Computed values

PBEsol+SOC run on hexagonal Be₂Re (P6₃/mmc, no. 194), (101̄0) surface, 7.5 Å thick layer finished: theoretical band-gap energy = 0.00 eV
GGA-PBEsol run on Cu2ZnGeSe4 (Fmm2) finished: theoretical band-gap energy = 0.00 eV; vs measured: Cu2ZnGeSe4 (phase not stated): band gap = 1.63 eV (direct)
HSE run on orthorhombic InGa₄P₄Sb (Imm2, no. 44) finished: theoretical band-gap energy = 0.83 eV
HSE run on tetragonal CdHgSiSe₄ (I4̄, no. 82) finished: theoretical band-gap energy = 1.97 eV